{"formula": "α-cristobalite SiO2(101) with 4.9 single silanols per nm²", "case": "surface O atom (bonded to Si, and to Sb of the adsorbate; 0.4 Å below the adsorbate-free surface's top heavy atom) beside the adsorbed product of the step O-SbCl2* + Se(SiMe3)2 → O-SbCl(Se(SiMe3))* + SiMe3Cl (earlier: SbCl3 binds at O-H and loses Cl as HCl), coverage 0.61 per nm²", "xc": "PBEsol ΔSCF on r2SCAN+rVV10 geometries", "remark": "its lab check passed, but had no case like this; the product may have lower forms; less sure, as electrons probably drifted into a level that the hole pulls down", "O 1s binding energy (referenced to the vacuum level of the adsorbate-free surface, calibrated to one measured line) [eV]": 536.82, "O 1s relative binding energy (substrate line set to zero) [eV]": -1.12}
{"formula": "HfO2(001) (monoclinic, fluorinated, bridging F: 7.6 nm⁻²)", "case": "O atom (bonded to Ru; one of 3 alike) of intact adsorbed RuO4, adsorbed at a surface density of 0.95 × 10¹⁴ per cm²", "xc": "r2SCAN ΔSCF on r2SCAN+rVV10 geometries", "remark": "its lab check passed, but had no case like this; one of several forms of this termination; the surface is metastable, as it has a lower form; less sure, as electrons probably drifted into a level that the hole pulls down", "O 1s binding energy (referenced to the vacuum level of the adsorbate-free surface, calibrated to one measured line) [eV]": 538.20, "O 1s relative binding energy (substrate line set to zero) [eV]": 1.76, "O 1s final-state shift vs. the substrate line [eV]": -0.83}
{"formula": "bare α-Al2O3(1-102)", "case": "surface O atom (bonded to H and 3 Al; donating an H bond to Cl; 0.1 Å above the adsorbate-free surface's top heavy atom) beside reacted HCl (split into Cl (on Al) and H (on O)), coverage 0.82 per nm²", "xc": "r2SCAN ΔSCF on r2SCAN+rVV10 geometries", "remark": "its lab check passed, but had no case like this; other products may be lower", "O 1s binding energy (referenced to the vacuum level of the adsorbate-free surface, calibrated to one measured line) [eV]": 537.77, "O 1s relative binding energy (substrate line set to zero) [eV]": 1.75, "initial-state term of ΔE_B(O 1s) relative to the substrate line [eV]": 1.33, "O 1s final-state shift vs. the substrate line [eV]": 0.42}